ordered Sn0.5Ge0.5 [#216] by GGA-PBE -> Hill shear modulus 28.70 GPa, VRH-averaged elastic modulus E 71.20 GPa, elastic stiffness constant C11 73.26 GPa, elastic stiffness constant C12 31.97 GPa, elastic stiffness constant C44 35.78 GPa